r2SCAN run on BaFe2H6 (P6/mmm) finished: minimum Fe–H interatomic distance = 1.70 angstrom, minimum Ba–H interatomic distance = 2.73 angstrom
r2SCAN run on Ag3 Cu1 In1 (No. 2) finished: minimum Cu–Ag interatomic distance = 2.69 angstrom, minimum Cu–In interatomic distance = 2.70 angstrom
r²SCAN+rVV10 run on ordered TiSe0.5S1.5 (No. 166) finished: minimum Ti–S interatomic distance = 2.42 angstrom, minimum Ti–Se interatomic distance = 2.54 angstrom
r²SCAN+rVV10 run on Cl6 Ge1 Tl1 Tm1 (No. 149) finished: minimum Tm–Cl interatomic distance = 2.60 angstrom, minimum Ge–Cl interatomic distance = 2.66 angstrom, minimum Tl–Cl interatomic distance = 3.15 angstrom
r²SCAN+rVV10 run on Au3 Fr1 Se2 (No. 164) finished: minimum Au–Se interatomic distance = 2.45 angstrom, minimum Fr–Se interatomic distance = 3.81 angstrom
r2SCAN run on Hf4Co2In4Sn (P2/m) finished: minimum Hf–Co interatomic distance = 2.61 angstrom, minimum Co–In interatomic distance = 2.77 angstrom, minimum In–Sn interatomic distance = 3.00 angstrom
r²SCAN+rVV10 run on C18H16O3 (P21) finished: minimum H–O interatomic distance = 1.05 angstrom, minimum C–H interatomic distance = 1.08 angstrom, minimum C–O interatomic distance = 1.27 angstrom, nearest-neighbour C–C distance = 1.35 angstrom
r2SCAN run on Ca1 Cu9 La2 (No. 166) finished: nearest-neighbour Cu–Cu distance = 2.47 angstrom, minimum Ca–Cu interatomic distance = 3.00 angstrom, minimum La–Cu interatomic distance = 3.06 angstrom
r²SCAN+U run on Br6 Rb1 Tl1 U1 (No. 163) finished: minimum U–Br interatomic distance = 2.80 angstrom, minimum Tl–Br interatomic distance = 3.32 angstrom, minimum Rb–Br interatomic distance = 3.47 angstrom
r²SCAN+rVV10 run on Ba2 Ge1 O1 Sr1 (No. 123) finished: minimum Sr–O interatomic distance = 2.55 angstrom, minimum Ba–O interatomic distance = 2.66 angstrom, minimum Ba–Ge interatomic distance = 3.69 angstrom
r2SCAN run on Ca2 S6 Sc1 U1 (No. 14) finished: minimum Sc–S interatomic distance = 2.56 angstrom, minimum U–S interatomic distance = 2.59 angstrom, minimum Ca–S interatomic distance = 2.84 angstrom
r²SCAN+U run on Cl6 Hg1 Pu1 Tl1 (No. 163) finished: minimum Hg–Cl interatomic distance = 2.69 angstrom, minimum Pu–Cl interatomic distance = 2.74 angstrom, minimum Tl–Cl interatomic distance = 3.21 angstrom
r2SCAN run on Ga4Al2O9 (P-3c1) finished: minimum Al–O interatomic distance = 1.86 angstrom, minimum Ga–O interatomic distance = 1.92 angstrom
r2SCAN run on Nb1 Ni2 Ti1 (No. 123) finished: minimum Ti–Ni interatomic distance = 2.49 angstrom, minimum Nb–Ni interatomic distance = 2.76 angstrom
r2SCAN run on Ca2 N4 Np1 Y1 (No. 10) finished: minimum Np–N interatomic distance = 2.15 angstrom, minimum Y–N interatomic distance = 2.37 angstrom, minimum Ca–N interatomic distance = 2.47 angstrom
r²SCAN+U run on O6 Sr3 Ti2 (No. 71) finished: minimum Ti–O interatomic distance = 1.95 angstrom, minimum Sr–O interatomic distance = 2.45 angstrom